Calculated properties

Au_3 on hydroxylated m-HfO₂(1̄11) (2.3 terminal and 2.3 bridging OH groups per nm²) (putative global minimum, unreacted with the surface) was studied in r2SCAN+rVV10 (remark: this method missed its lab check), where its E_b/n relative to isolated adatoms (positive = attractive) equals 1.07 eV, its E_(N−1) + E_1 − E_N (adsorbed clusters and isolated adatom) equals 0.70 eV, its formation energy per metal atom (reference: bulk metal) equals 1.47 eV and its cluster binding energy per atom with respect to atoms in vacuum (> 0 if bound) equals 2.35 eV. An O atom (bonded to 1 Ga and 2 Zn at 1.79 to 1.97 Å) in amorphous Ga-Zn-O with Ga:Zn = 1:1 (defect-free quenched configuration #6) was studied in HSE06 on r2SCAN geometries (remark: such values missed their lab check; a learned potential made the glass), where its ¹⁷O C_Q equals 5.96 MHz. Within PBE0-D3(BJ)//ωB97X-D3(BJ), the gas-phase dissociation V(O)Et3 → VEt3 + O (remark: not checked against measurements) is found to have a bond cleavage energy at 0 K of 6.25 eV. Within r²SCAN, nitrogen substituting for oxygen paired with fluorine substituting for oxygen in cubic scandium sesquioxide (space group Ia3̄, #206) (charge 0, C1 symmetry, atom: the defect's F, with 4 Sc as neighbours) is found to have a maximum eigenvalue of the atom's 3×3 on-site Hessian block (all other atoms frozen) of 11.0 eV/Å², a middle eigenvalue of the on-site force-constant matrix with all other atoms held fixed of 5.76 eV/Å² and an on-site force constant along the softest direction (all other atoms fixed) of 4.02 eV/Å². Within PBEsol on rescaled r2SCAN geometries, the Ru_Cu-N_i pair in CuAl₂ (copper dialuminide) (space group I4/mcm, #140) (θ-type cell of 96 sites, r = 3.84 Å, 1 common host neighbour, 4 Al around N) (remark: not checked against measurements) is found to have a binding energy (positive for attraction) of 0.093 eV. Within PBEsol on HSE06 geometries, the model's 5 O atoms bonded to two Al and two Hf in the amorphous Al2O3 in a stack of amorphous Al₂O₃ with an orthorhombic HfO₂(100) overlayer (remark: atoms' shifts narrowly missed their lab check; one small model of the interface) is found to have a mean initial-state O 1s binding energy shift relative to the average in the amorphous Al₂O₃ interior of 0.25 eV, a min ΔE_B(O 1s, initial state) relative to the amorphous Al₂O₃ interior mean of 0.04 eV and a max. initial-state O 1s BE shift (vs. mean BE inside the a-Al₂O₃) of 0.67 eV. Rh(CH₂CHCH₂)(CO)₂ on the Al/Rh-terminated (110) surface of RhAl at an initial C₂H₅ coverage of 4.0 nm⁻² (1.01 nm² of surface per periodic cell) was studied in r2SCAN+rVV10//rev-vdW-DF2 (remark: the same calculation in rev-vdW-DF2 missed its lab check on clean surfaces; the layer rearranges into a higher form than its reference, and a lower one may exist), where its E_ads (negative if bound) equals -2.77 eV and its adsorption energy penalty vs. the clean surface (positive = weaker binding) equals 0.56 eV. intergranular diffusion of tantalum along the Σ5(210)[001] symmetrical tilt boundary of bcc molybdenum was studied in GGA-PBEsol (remark: the same calculation in r2SCAN missed its lab check; may depend on the cell's width), where its segregation energy relative to the most stable site in bulk Mo (negative = favourable) equals -0.13 eV. a shorted capacitor of polar (Pca21) ZrO2 (001) between Ti-ended TiN(111) electrodes (8 cation planes thick, rock-salt TiN strained to fit the film, abrupt single-domain model, polarization counted from cubic fluorite, with 1/2 O removed and 1/2 F added for each outermost cation at its top interface, polarized toward the top interface) was studied in LDA on r2SCAN+rVV10 geometries (remark: the same calculation in HSE06 missed its lab check), where its E_C − E_F at the interface that the polarisation points away from equals 0.71 eV, its electron barrier height for polarization directed toward the interface equals 0.57 eV, its hole Schottky barrier height with polarization pointing away from the interface equals 3.12 eV and its hole injection barrier at the electrode to which the polarization points equals 3.26 eV. Within PBEsol on r2SCAN+rVV10 geometries, a shorted metal-ferroelectric-metal structure of Pca2_1 ZrO₂(001) with Mo(110) as top and bottom electrodes (8 cation planes thick, bcc Mo strained to fit the film, abrupt single-domain model, polarization counted from cubic fluorite, with 1/2 O added for each outermost cation at its top interface, at the bottom electrode) (remark: the same calculation in r2SCAN+rVV10 missed its lab check; includes any change in the interface's bonding) is found to have a ferroelectric modulation of the electron barrier height (polarisation away from minus towards the electrode) of -0.06 eV. The reaction O(surface) + Br2(g) → 2 Br(surface) + 1/2 O2(g) on originally bare rutile-type SnO₂(110) slab with 4.7 O nm⁻² removed and 2 Br added in place of each (simulation cell with a 1.29 nm² cross-section parallel to the surface) was studied in HSE06//r2SCAN+rVV10 (remark: not checked against measurements; sensitive to the slab's thickness), where its average reaction energy from zero to this coverage equals 0.37 eV. Within RPBE on r2SCAN geometries, W migration by the vacancy mechanism in TiSi (space group Pnma) (on Ti's site, paired with a vacancy of Ti, axes b < c < a) (remark: not checked against measurements; activation energies built on it missed their lab check) is found to have a migration barrier E_m (∥ [010]) of 3.79 eV, an upper bound on the 3D migration barrier of 3.97 eV and an E_saddle,max (solute hops) − E_min (solute–vacancy pair) of 3.79 eV.